DFT results

Cs2HgGeTe4 in I-42m, No. 121 by r2SCAN+rVV10 -> modulus of elasticity in shear 9 GPa, Young's modulus E 24 GPa
Y2NiPd3In2 in P-4m2 by r2SCAN -> modulus of elasticity in shear 33.2 GPa, Young's modulus E 91 GPa
KMo2O4 in P-1, No. 2 by r2SCAN+rVV10 -> modulus of elasticity in shear 51 GPa, Young's modulus E 132 GPa
CaMgF4 in C2/c, No. 15 by r2SCAN -> modulus of elasticity in shear 43 GPa, Young's modulus E 111 GPa